Simulation summary

| Crystal | Symmetry | Theory | Nearest neighbours (Cd–Br) [Å] | Nearest neighbours (Cd–I) [Å] | Nearest neighbours (In–Br) [Å] |
|---|---|---|---|---|---|
| In2CdI2Br2 | C2/m, #12 | r2SCAN+rVV10 | 2.79 | 2.99 | 3.08 |